Q: What does r2SCAN give for LiSiB [Pnma]?
A: The calculated electronic band gap is 0.23 eV.

Q: What does HSE06 give for YBiAl2O6 [Pmn21]?
A: The calculated electronic band gap is 4.15 eV.

Task: estimate the r2SCAN+rVV10 result for BeSnAs<sub>2</sub> [Pna2<sub>1</sub>].
Answer: calculated electronic band gap 0.72 eV

Q: What does HSE06 give for Li2CaGeO4 [I-42m]?
A: The calculated electronic band gap is 6.17 eV.

Task: estimate the r2SCAN+rVV10 result for Sr<sub>2</sub>CO<sub>4</sub> [Pnma].
Answer: calculated electronic band gap 6.05 eV

Q: What does HSE06 give for KSc(CO<sub>3</sub>)<sub>2</sub> [I-42d]?
A: The calculated electronic band gap is 6.69 eV.

Task: estimate the HSE06 result for CsLiAl<sub>4</sub>Sb<sub>2</sub>Te<sub>4</sub> [P1].
Answer: calculated electronic band gap 1.86 eV

Q: What does r2SCAN give for HfAs<sub>2</sub> [Pnnm]?
A: The calculated electronic band gap is 0.00 eV.